[r²SCAN] ZrN [Fm-3m], Mg replacing Zr (remark: not checked against measurements): solution energy (against bulk Mg and bulk Zr) = 1.18 eV
[RPBE on r2SCAN geometries] Ni2Al3 [P-3m1], Sn replacing Ni (remark: not checked against measurements): solution energy (against bulk Sn and bulk Ni) = 2.97 eV
[rev-vdW-DF2 on r2SCAN+rVV10 geometries] amorphous As2Se3, one CO molecule, at one cell's lowest site, centred 2.88 Å from the nearest atom of the undisturbed glass, closest contact O to Se 3.19 Å (remark: not checked against measurements; a learned potential made the glass): solution energy (from the free gas, negative if bound) = -0.13 eV
[r²SCAN] Ag [Fm-3m], Cl interstitial, most stable site, Cl next to 6 Ag, Cl taken from Cl2 gas (remark: not checked against measurements): solution energy (without zero-point energy) = 2.04 eV, solution energy (with zero-point energy) = 2.06 eV
[RPBE on r2SCAN geometries] Ti5Si3 [P63/mcm], interstitial Ga (remark: not checked against measurements; it pushes an atom of Si off its site): solution energy (against bulk Ga) = 0.53 eV
[r²SCAN] ScAl [Pm-3m], Cr replacing Al, rich limits set by the pure elements or spontaneous vacancies, ignoring other compounds (remark: not checked against measurements): solution energy (Sc-rich, Cr from bulk Cr) = -0.07 eV, solution energy (Al-rich, Cr from bulk Cr) = 0.91 eV
[r2SCAN+rVV10] GeSe2 with an amorphous structure, one H2 molecule, at one cell's lowest site, centred 3.15 Å from the nearest atom of the undisturbed glass, closest contact H to Se 3.05 Å (remark: not checked against measurements; a learned potential made the glass): solution energy (from the free gas, negative if bound) = -0.10 eV, zero-point correction to the solution energy = 0.05 eV
[optB86b-vdW on r2SCAN geometries] Ta4N5 [I4/m], Ni replacing Ta, rich limits set by the pure elements or spontaneous vacancies, ignoring other compounds (remark: not checked against measurements): solution energy (Ta-rich, Ni from bulk Ni) = 3.43 eV, solution energy (N-rich, Ni from bulk Ni) = 0.87 eV